NiWSe₄ (space group P2/c), +1.5% [100] uniaxial strain, lateral dimensions fixed
functional: DFT-PBEsol
calculated band gap: 0.00 eV

GeS (space group Pmma)
functional: r2SCAN+D3(BJ)
lattice constant a: 4.137 angstrom
b-axis lattice constant: 3.409 angstrom
cell length c: 7.429 angstrom
mass per unit volume: 3.319 g cm⁻³
average nearest-neighbor distance ⟨dNN⟩: 2.234 angstrom
measured: GeS (amorphous): density = 3.31 g/cm³ (freshly precipitated powder)

Fe2Pd2Ni3 (space group C2/m), -0.8% biaxial strain in the (001) plane
functional: DFT-PBEsol
lattice constant a: 8.127 angstrom
b-axis lattice constant: 3.568 angstrom
cell length c: 5.805 angstrom
mass per unit volume: 9.981 g cm⁻³
average nearest-neighbor distance ⟨dNN⟩: 2.513 angstrom
min. Fe–1NN distance: 2.499 angstrom

Sr₂MnZnO₂SeS (space group P3m1)
functional: PBEsol+DMFT
calculated band gap: 2.05 eV

C₁₂H₄F₄Cl₂O₂ (space group P-1), pressure: 1 GPa
functional: r2SCAN+D3(BJ)
lowest q = 0 optical phonon frequency ν_opt (minus sign if imaginary): 40.58 cm^-1

Cs₂LiRuC₆N₆ (space group Fm-3m)
functional: DFT (r2SCAN)
formation energy per atom: -0.26 eV/atom

Ba₃CdO₄ (space group Amm2)
functional: Hartree-Fock
median optical transition energy: 17.51 eV

CsAlTe₂ (space group C2/c)
functional: AM05
hole conductivity effective mass (directional harmonic mean): 0.970 m_e